Calculations on bare m-ZrO₂(001) with adsorbed TiCl₄ (molecular adsorbate, areal density 0.93 nm⁻²) with r2SCAN+rVV10 (remark: the surface is metastable, as it has a lower form; at best metastable, as a reacted form is lower in r2SCAN+rVV10) yield a length of the shortest adsorbate-to-surface Cl-Zr bond of 2.70 Å, a length of the shortest adsorbate-to-surface Ti-O bond of 1.73 Å and a maximum adsorption-induced Ti–Cl bond length change of 0.335 Å.